1. Ge4SSe2Te (space group Pm), +0.75% uniaxial strain parallel to [100]: rev-vdW-DF2 volume 24.3 Å³/atom
2. α-BiLi: r2SCAN+SOC volume 24.1 Å³/atom